Simulation summary

We ran HSEsol on monoclinic Ba2Sc2CuAgSe6 (space group Pm) (remark: doubtful: it includes the strain energy of another functional's geometry) and found that its energy of mixing from BaScCuSe3 and BaScAgSe3 in the P21/m structure is 7.931 meV/atom.